Computed values

α-gallium mononitride, Be_i–Mn_Ga center, charge +1, spin 5/2, about Cs symmetry, nucleus: Ga with 4 N at 1.91 to 1.96 Å, 3.18 Å from the atom with the most spin, mean of 2 alike / r2SCAN on HSE06 geometries (remark: the isotropic part lacks core polarization; in a test radical the isotropic part was over 25% off the all-electron value) / isotropic ⁶⁹Ga hyperfine coupling a: 11.1 MHz / axial ⁶⁹Ga hyperfine coupling b (A∥ = a + 2b): 0.86 MHz
beta-gallium sesquioxide in C2/m, #12, Ca_Ga, charge 0, spin 1/2, on the Ga site with 6 O at a mean 2.00 Å, about C1 symmetry, nucleus: Ga with 4 O at 1.81 to 1.91 Å, 1.91 Å from the atom with the most spin / DD-PBE0 on HSE06 geometries (remark: the isotropic part lacks core polarization) / isotropic ⁶⁹Ga hyperfine coupling a: -73.3 MHz / axial ⁶⁹Ga hyperfine coupling b (A∥ = a + 2b): 1.97 MHz